Calculated properties

1. a Si dangling bond (backed by one Ge, one O and one Si) near the interface of HfO2/SiO2 on Si0.75Ge0.25(001) strained to Si, 0.6 Å into the Si0.75Ge0.25 from interface 1, the upper (001) face of Si0.75Ge0.25 against SiO2, total charge 0, reaction: Si-H + HCl → Si-Cl + H2: HISS + transition-state theory with a kT/h prefactor (remark: one path at one site in one model; not checked against measurements) log10(k_f/s⁻¹) with zero-point energy correction at 125 °C -21.4, log10(k_f/s⁻¹) with zero-point energy correction at 400 °C -7.1, decadic logarithm of the ZPVE-corrected rate constant of the reverse reaction in s⁻¹ at 125 °C -15.4, decadic logarithm of the ZPVE-corrected rate constant of the reverse reaction in s⁻¹ at 400 °C -3.6
2. defect-free Al–O bond near the amorphous Al2O3/bixbyite In2O3(001) heterointerface, 2.0 Å into the amorphous Al2O3 from interface 2, total charge 0, reaction: Al-O + H2 → Al-H + H-O: HISS + transition-state theory with a kT/h prefactor (remark: one path at one site in one model; may include a change elsewhere in the stack; not checked against measurements) log10(k_f/s⁻¹) with zero-point energy correction at 125 °C 8.2, log10(k_f/s⁻¹) with zero-point energy correction at 400 °C 10.4, decadic logarithm of the ZPVE-corrected rate constant of the reverse reaction in s⁻¹ at 125 °C 5.5, decadic logarithm of the ZPVE-corrected rate constant of the reverse reaction in s⁻¹ at 400 °C 8.8
3. regular zirconium-oxygen bond near the interface of amorphous ZrO2 on amorphous SiO2, 2.1 Å into the amorphous ZrO2 from interface 1, total charge 0, reaction: Zr-O + H2 → Zr-H + H-O: HISS + transition-state theory with a kT/h prefactor (remark: one path at one site in one model; not checked against measurements) log10(k_f/s⁻¹) with zero-point energy correction at 125 °C -16.7, log10(k_f/s⁻¹) with zero-point energy correction at 400 °C -4.4, decadic logarithm of the ZPVE-corrected rate constant of the reverse reaction in s⁻¹ at 125 °C 9.7, decadic logarithm of the ZPVE-corrected rate constant of the reverse reaction in s⁻¹ at 400 °C 11.2
4. an O vacancy near the interface of amorphous Al2O3 on amorphous InGa3Zn2O8, 1.3 Å into the amorphous Al2O3 from interface 2, total charge +2, reaction: H in the O vacancy + H on a nearby anion → the vacancy + H2: HSE06 + transition-state theory with a kT/h prefactor (remark: one path at one site in one model; the reactants have a lower arrangement; not checked against measurements) log10(k_f/s⁻¹) with zero-point energy correction at 125 °C 3.5, log10(k_f/s⁻¹) with zero-point energy correction at 400 °C 7.6